Simulation summary

hexagonal GeSb4Te7 (P-3m1) by rev-vdW-DF2 → net magnetization 0.00 Bohr magnetons per atom
MoRhAs (#62) by r2SCAN meta-GGA → net magnetization 0.00 Bohr magnetons per atom